amorphous SiO2 surface with an OH density of 4.1 nm⁻², reaction O-H* + Zr(NMe2)4 → O-Zr(NMe2)3* + HNMe2 (Zr(NMe2)4 = tetrakis(dimethylamido)zirconium) at a full inhibitor layer of bis(dimethylamino)dimethylsilane (bound by SiMe2(NMe2)2 + H* → SiC4H12N* + C2H7N; 2.1 per nm²), less one molecule per cell,, 1.45 nm² supercell; rev-vdW-DF2//r2SCAN+rVV10 (remark: not checked against measurements; one patch of a glass that a learned potential made; the reference layer relaxed to a lower form; the slab has a lower form); reaction energy (from the separated reactants to the adsorbed products): -1.82 eV; reaction energy (from the separated reactants to the separated products): -1.20 eV
dissociation of SiI2OCH(CH2N(CH3)2)(CH3)* into dmap* and SiI2* on Ni/Si-terminated NiSi(111), dmap: 1-dimethylamino-2-propoxide; r2SCAN+rVV10//rev-vdW-DF2 (remark: not checked against measurements; the surface itself rearranges; a bond is so stretched that an adsorbate may be little more than its pieces); reaction energy (each species adsorbed separately): -0.65 eV
elementary reaction chain-C6* → CCCCC* + C* over Ir(111), chain-C6: a chain of bare carbon atoms; rev-vdW-DF2 (remark: not checked against measurements); reaction energy (each species adsorbed separately): -0.01 eV
NH2NH* → NHNH* + H* on Ru(0001) precovered with 9.8 F/nm², surface cell area 1.02 nm²; r2SCAN+rVV10//rev-vdW-DF2 (remark: not checked against measurements); reaction energy (each species adsorbed separately): 0.95 eV